1. Y8SiBi3Te4 (space group R-3m): r²SCAN+rVV10 mean Bader atomic volume of yttrium 17.1 Å3, mean Bader atomic volume of silicon 37.2 Å3, mean Bader atomic volume of bismuth 42.8 Å3, mean Bader atomic volume of tellurium 42.0 Å3
2. tetragonal Ba2CuAg3Sb4 (barium copper silver antimonide) (space group P-4m2): r²SCAN+rVV10 mean Bader atomic volume of barium 27.4 Å3, mean Bader atomic volume of copper 17.5 Å3, mean Bader atomic volume of silver 22.2 Å3, mean Bader atomic volume of antimony 30.3 Å3
3. tetragonal Pt15Zn4Sb (platinum zinc antimonide) (space group P4/mmm): r2SCAN mean Bader atomic volume of platinum 16.6 Å3, mean Bader atomic volume of zinc 9.7 Å3, mean Bader atomic volume of antimony 14.7 Å3
4. FeCl6 (space group P-1): r²SCAN+U+rVV10 mean Bader atomic volume of iron 9.1 Å3, mean Bader atomic volume of chlorine 27.0 Å3